compound	symmetry	functional	adsorption energy of the undissociated H$_{2}$O molecule with the r²SCAN meta-GGA [eV]
orthorhombic FeMnB$_{3}$(1 3 1)	Cmcm, #63	DFT (r2SCAN)	-0.56